Simulation summary

[r²SCAN+rVV10] Ga(010) coating on LiTaO3(10−10) (lithium niobate structure) (remark: this method failed a lab check: a work of adhesion's change between two substrates): separation work = 0.81 J m⁻², effective work of adhesion min(W_sep, 2γ_metal) = 0.81 J m⁻², equilibrium contact angle = 113 °
[r²SCAN with HSE06 band edges] a-Al2O3 with a crystalline NbC overlayer, with 7 O/nm² at the interface (remark: a learned potential made the glass; doubtful): Schottky barrier to the valence band = 3.692 eV
[r²SCAN with HSE06 band edges] a-SiO2 with a Pt3Ga overlayer (remark: a learned potential made the glass; doubtful): Schottky barrier to the valence band = 4.372 eV
[r²SCAN with HSE06 band edges] ScSb/Ge(001) (remark: this method failed its lab check): Schottky barrier to the conduction band = -0.09 eV, Schottky barrier to the valence band = 0.74 eV